Calculated properties

compound  space group  system  method  remark  result
the first transition state in the aqueous cleavage of the Si-O bond of Si(OSiH3)(OH)2-OSiH3 (a cluster model of SiO2) by F⁻  -  4 further explicit waters, etchant at 1 mol/L, associative path; at this point: Si-F forms  ωB97M-V/SMD//B3LYP-D4  -  Si-O Wiberg bond order (bond to the leaving group) 0.64; intrinsic atomic orbital charge on the central Si 1.89 e; intrinsic atomic orbital charge on the leaving O -1.03 e; Si-F Wiberg bond order (forming bond) 0.23
2H-MoTe2  P63/mmc  Ag on Mo's site  r²SCAN+rVV10 with HSE06 band edges  such peaks were too low in GaN  emission peak if radiative (hole capture at charge -1) 0.64 eV
bare bixbyite Y2O3(111)  -  reaction YCl3(DME)* + 3 H* (on O) → Y vacancy holding 3 H + YCl3(DME)(g) (DME = 1,2-dimethoxyethane) at a top Y atom (originally bonded to 5 O), 1.94 nm² cell  rev-vdW-DF2//r²SCAN+rVV10  not checked against measurements; a state may be metastable  desorption energy of the etch product 5.79 eV
zinc blende GeSi  -  Rh substitutional on Ge, modeled as ordered, uncharged defects at 1E20/cm³, 1 unpaired e⁻ each  HSE06 (partly with r²SCAN force constants) + T-matrix and Boltzmann transport  the same calculation in r2SCAN missed its lab check; leaves out scattering by the defect's spin or reorientation; rough, as its electronic state depends on the k-points; the real, disordered material conducts heat much less well  lattice thermal conductivity at 300 K (free paths limited by boundaries to 20 nm) 7.75 W/(m K); lattice thermal conductivity at 300 K (free paths limited by boundaries to 100 nm) 15.1 W/(m K); lattice thermal conductivity at 300 K (free paths limited by boundaries to 1000 nm) 22.1 W/(m K)
the aqueous conversion of [Zr(C2H3O2)2(OH)3]⁻ (distorted pentagonal bipyramidal, singlet, ligand bound by 4 carboxyl O) to [Zr(C2H3O2)2(OH)3(H2O)]⁻ (octahedral, singlet, ligand bound by 2 carboxyl O)  -  balanced by liquid water; ligand, in any protonation state: acetate  LC-ωPBE-D3(BJ)/SMD//B3LYP-D4 with no outer waters  not checked against measurements  standard Gibbs energy change at 25 °C 2.1 kJ/mol
reaction AlH(dmap)* → Al(dmap)* + H* on Al-terminated NiAl(100)  -  dmap: 1-dimethylamino-2-propoxide  r²SCAN+rVV10//rev-vdW-DF2  the same calculation in rev-vdW-DF2 missed its lab check  activation barrier from the adsorbed reactant 0.47 eV
Nb-substituted 2H-MoS2 (P63/mmc, 3.12% of Mo replaced, N_Nb = 5.8×10²⁰ cm⁻³)  -  bulk layered material, ordered neutral dopants, lattice constants fixed at pristine r2SCAN+rVV10 values, SOC neglected  HSE06 on r²SCAN+rVV10 geometries  not checked against measurements  shift of the valence band edge on doping (aligned at the host's cores) 0.117 eV; spectral weight kept by the valence band edge 97 %; share of the valence band edge on Nb 2.6 %; shift of the conduction band edge on doping (aligned at the host's cores) 0.027 eV; spectral weight kept by the conduction band edge 98 %; share of the conduction band edge on Nb 0.4 %
otherwise clean GaN(10-10)  -  reaction SiH3* → SiH2* + H* (decomposition of an adsorbed fragment; the group's H moves to a surface Ga atom that is three or more bonds from its site, and its Si atom bonds to a surface N atom that is two bonds from its site) at two bonded surface atoms (Ga-H and N-SiH3), 1.32 nm² cell  transition-state theory on rev-vdW-DF2//r²SCAN+rVV10  r2SCAN+rVV10 missed its lab check on barriers  log10 of the rate constant of crossing the barrier in s⁻¹ (700 °C) 6.4; log10 of the rate constant of crossing the barrier in s⁻¹ (900 °C) 7.4; log10 of the rate constant of crossing the barrier in s⁻¹ (1100 °C) 8.1
an adlayer of AlF on Al-terminated D023-ZrAl3(110)  -  1.47 nm² cell  optB88-vdW//rev-vdW-DF2  not checked against measurements  mean adsorption energy per adsorbate (negative if bound) (0.7 per nm²) -1.54 eV; mean adsorption energy per adsorbate (negative if bound) (10.2 per nm²) -1.88 eV; mean adsorption energy per adsorbate (negative if bound) (12.2 per nm²) -1.77 eV; mean adsorption energy per adsorbate (negative if bound) (12.9 per nm²) -1.75 eV; mean adsorption energy per adsorbate (negative if bound) (13.6 per nm²) -1.71 eV
cubic zinc telluride  -  Al–H defect pair (Al_Zn–H_i), lowest-energy configuration for each charge state  HSE06 hybrid DFT  the pair may not be bound; not checked against measurements  transition level above the valence band top at a hydrostatic volume change of -1.5% (+2/0) 0.436 eV; transition level above the valence band top at a hydrostatic volume change of +1.5% (+2/0) 0.543 eV; transition level above the valence band top at +2% biaxial strain in the (001) plane in the most favourable orientation (+2/0) 0.473 eV; transition level above the valence band top at -1% strain under uniaxial stress along [110] in the most favourable orientation (+2/0) 0.426 eV; transition level above the valence band top at +1% strain under uniaxial stress along [110] in the most favourable orientation (+2/0) 0.488 eV
the aqueous cleavage of the Si-O bond of Si-OH at a bridgehead of the cage Si(OSiH2O)3SiH (a cluster model of SiO2) by water  -  3 further explicit waters, in pure water, associative path  PBE0-D3(BJ)/SMD//B3LYP-D4  this method missed its lab check  Gibbs energy of the reactant complex relative to the separated reactants (25 °C) 13.8 kJ/mol; Gibbs energy of the first intermediate relative to the separated reactants (adduct, 25 °C) 52.3 kJ/mol; Gibbs energy of the second intermediate relative to the separated reactants (adduct, 25 °C) 81.5 kJ/mol; Gibbs energy of the third intermediate relative to the separated reactants (adduct, 25 °C) 49.2 kJ/mol; Gibbs energy of the fourth transition state relative to the separated reactants (Si-O breaks, 25 °C) 53.6 kJ/mol; Gibbs energy of the product complex relative to the separated reactants (25 °C) 14.0 kJ/mol
CH3C(C)O/RhSi(011) (MnP-type, b < a < c setting, Si-terminated) with 15.2 Si/nm² preadsorbed  -  slab cell with a surface area of 1.58 nm²  RPBE//rev-vdW-DF2  the same calculation in rev-vdW-DF2 missed its lab check on clean surfaces; the surface itself rearranges  formation energy (against CH4(g), H2O(g) and H2(g)) 3.94 eV; change in adsorption energy from the clean surface (positive if weaker) -0.24 eV
TiAl (titanium aluminide)  P4/mmm  Ar_i diffusion, highest-D direction, (001) in-plane  r²SCAN+rVV10 + harmonic transition-state theory on rescaled r²SCAN geometries and vibrations  not checked against measurements; run without spin, though r2SCAN would give the crystal moments; most of the impurity would be trapped at vacancies, so a measured diffusivity would be lower; reaching this path from the most stable site may cost more  log10 of the diffusivity in m²/s (100 °C) -22.6; log10 of the diffusivity in m²/s (400 °C) -15.3; log10 of the diffusivity in m²/s (800 °C) -11.8; activation energy of diffusion (Arrhenius slope at 400 °C) 1.22 eV; log10 of the diffusion prefactor D0 in m²/s (400 °C) -6.2
one adsorbed Mn atom on an Ru(10-10) substrate  -  -  RPBE  the same calculation in r2SCAN+rVV10 missed its lab check on metal adatoms; the program warned about an electronic state; the slab's magnetism may be an artefact  adsorption energy from the free atom (negative if bound) -3.393 eV
amorphous gallium-zinc oxide (1:1 Ga:Zn)  -  O atom (bonded to 1 Ga and 2 Zn; to 1 Ga and 3 Zn without the defect; 2.62 Å from the defect) at an O vacancy (charge +2; the missing O was bonded to 4 Zn; nearest metals Zn at 2.3 Å, Zn at 2.5 Å, Zn at 2.7 Å, Zn at 2.7 Å and Ga at 3.3 Å)  HSE06 on r²SCAN geometries  such values missed their lab check; a learned potential made the glass  quadrupole coupling C_Q of ¹⁷O 4.34 MHz
wurtzite-phase Ga0.67Sc0.33N (0001) layer between two grounded W-terminated WN (0001) contacts  -  8 cation planes thick, ordered alloy with zigzag chains of the rarer cation, NiAs-type WN strained to fit the film, single domain, at the interface that the polarization points toward  r²SCAN+rVV10  not checked against measurements; an interface reacted; the film reconstructed here  areal density of contacts from the film's Sc to the electrode's W 14.1 per nm²; shortest length of contacts from the film's Sc to the electrode's W 2.95 Å; mean length of contacts from the film's Sc to the electrode's W 3.43 Å
F-modified m-HfO2(001) with 7.6 nm⁻² bridge-bonded F, after 2:1 F-for-O substitution of 1.9 O nm⁻²  -  removal of one surface atom as HfF4(g), 1.05 nm² slab cell  HSE06//r²SCAN+rVV10  not checked against measurements; a rebuilt layer, which a real surface needn't reach; an upper bound; the starting surface has a lower form  removal energy (at the easiest site found, with any ligands taken from the surface) 3.98 eV
O vacancy in the vicinity of the a-HfO2/a-La2O3 interface  -  3.2 Å from interface 1 in a-HfO2, coordinated by 4 Hf  r2SCAN meta-GGA  one site in one model; shallow levels aren't counted; the defect moves or rebonds away from this site; a lower structure may be missing  stable charge with the Fermi level at the VBM of amorphous La2O3 2 e; stable charge with the Fermi level at the CBM of amorphous La2O3 0.00 e
Co monomer at an A step (square microfacet) on Rh(111)  -  -  RPBE  -  energy at the step's foot relative to the terrace -0.841 eV
SiF3-SiH2PH2(aq)  -  pre-attack state, target bond denoted by the dash  B3LYP-D4/C-PCM  -  Si-Si distance (bond to the leaving group) 2.330 Å
HfZrO4 (HZO)  Pc  F–H defect pair (F_O–H_i), O site, CN = 1 Hf + 2 Zr, ⟨d⟩ = 2.11 Å, M = 0 μB (q = 0) and 1 μB (q = -1)  HSE06 hybrid DFT  one charge is never the lowest (negative U)  transition level above valence band (0/-1) 5.19 eV; transition level below conduction band (0/-1) 0.42 eV
4H-silicon carbide  -  S–C defect pair (S_C–C_i), 4H polytype, charge +1, spin 1/2, on the hexagonal site of C, about C1 symmetry, nucleus: Si with 4 C at 1.86 to 1.89 Å, 2.25 Å from the atom with the most spin  r²SCAN on HSE06 geometries  the isotropic part lacks core polarization  isotropic ²⁹Si hyperfine coupling a -26.2 MHz; axial ²⁹Si hyperfine coupling b (A∥ = a + 2b) -2.23 MHz
zinc-blende GaP  F-43m  Pt on Ga's site  DD-RSH-CAM  -  distance from the Pt atom to its nearest neighbour, P (charge +1) 2.28 Å; displacement of the Pt atom from the lattice site (charge +1) 0.20 Å; distance from the Pt atom to its nearest neighbour, P (charge 0) 2.31 Å; displacement of the Pt atom from the lattice site (charge 0) 0.15 Å; distance from the Pt atom to its nearest neighbour, P (charge -1) 2.30 Å; displacement of the Pt atom from the lattice site (charge -1) 0.19 Å
gaseous MnCp(CO)(SMe2)  -  name: carbonyl(cyclopentadienyl)(dimethyl sulfide)manganese  binary-encounter-Bethe (BEB) theory on G0W0 levels//ωB97X-D3(BJ)  not checked against measurements  electron-impact ionization rate coefficient (Maxwellian electrons, kT = 2 eV) 1.9e-15 m³/s; electron-impact ionization rate coefficient (Maxwellian electrons, kT = 3 eV) 1e-14 m³/s; electron-impact ionization rate coefficient (Maxwellian electrons, kT = 5 eV) 5e-14 m³/s; electron-impact ionization rate coefficient (Maxwellian electrons, kT = 10 eV) 2.3e-13 m³/s
the aqueous equilibrium [NbO(H2PO4)(OH)2(H2O)2] + H3PO4 ⇌ [NbO(H2PO4)2(OH)(H2O)2] + H2O  -  ligand, in any protonation state: phosphate  r²SCAN-D4/SMD//B3LYP-D4 with 12 explicit outer waters  not checked against measurements, and ωB97M-V/SMD's mean absolute error on binding constants is 2.5 log units  log10 of the equilibrium constant at 25 °C 2.3
zircon-type ZrSiO4  -  F–N defect pair (F_O–N_O), charge +1, spin 1/2, about Cs symmetry, nucleus: O with 1 Si at 1.62 Å and 2 Zr at 2.13 to 2.28 Å, 2.85 Å from the atom with the most spin, mean of 2 alike  PBEsol on HSE06 geometries  -  isotropic ¹⁷O hyperfine coupling a -1.27 MHz; axial ¹⁷O hyperfine coupling b (A∥ = a + 2b) -3.29 MHz; quadrupole coupling eQVzz/h of ¹⁷O -2.44 MHz; net spin on the atom (in its Voronoi cell) 0.019 electrons
oxygen vacancy near the interface of germanium (001) with GeO2  -  4.8 Å from interface 1 in a-GeO2, coordinated by 2 Ge  HSE06 hybrid DFT  one site in one model; this method missed its lab check  isotropic Ge-73 hyperfine coupling of the atom with the most spin (charge state +1) -658.5 MHz
bare α-Al2O3(1-102)  -  ordered monolayer of the carboxylic acid C11H5F17O2 (R-COOH → RCOO* + H*, R = 1H,1H,2H,2H-perfluorodecyl, H* on a surface anion), 3.08 molecules per nm², 3 per cell  r²SCAN+rVV10 on rev-vdW-DF2 geometries  this kind of calculation missed its lab check; such changes were mostly too negative  change in work function on coating (the step in the vacuum level, with no band bending) -0.05 eV
Si(110), with one F on each top Si atom  -  etch step (*Si)SiF3 + H2O(g) → *SiH + SiF3(OH)(g) (H2O breaking the last Si-Si back bond; once the site has reacted with 2 F2), 1.25 nm² cell  HSE06-D3(BJ)//r²SCAN+rVV10 with a CCSD(T) cluster correction  not checked against measurements; may include the relief of strain in an etched pit  reaction energy (from the separated reactants to the separated products) -2.35 eV; reaction energy (from the separated reactants to the adsorbed products, before desorption) -2.72 eV; desorption energy of the gaseous product 0.38 eV
Ag (silver)  Fm-3m  Ir substituting for Ag at the (111) coherent twin boundary  PBEsol on rescaled r²SCAN geometries (VASP)  not checked against measurements  segregation energy (on the site nearest the fault plane, negative if bound) 0.042 eV; segregation energy (on the lowest site near the fault, negative if bound) 0.024 eV
hydrolytic Si–O bond cleavage in the aluminum silicate cluster SiF3-OAl(OH)2(H2O) with aqueous H3O⁺ as the acid  -  associative attack at 1 molar etchant, with 3 more water molecules included explicitly  ωB97M-V/C-PCM//B3LYP-D4  this method missed its lab check; the change with temperature is unreliable; the metal has fewer neighbors than in many solids, so may react far more easily than its film; the metal may hold too few waters; forms with a further bridge, which can be much lower, were left out  log10 of the Eyring rate per bond in s⁻¹ (80 °C, 1 mol/L of etchant) 5.8; log10 of the Eyring rate per bond in s⁻¹ (160 °C, 1 mol/L of etchant) 6.8
R3m phase of InGaZnO4 with antimony impurities occupying 4% of the zinc lattice sites (4.9×10²⁰ per cm³)  -  crystalline, Ga and Zn in distinct layers, ordered neutral dopants, lattice constants fixed at pristine r2SCAN values, dopant site symmetry m, SOC neglected  r2SCAN meta-GGA  not checked against measurements  Fermi level above the conduction band edge 0.587 eV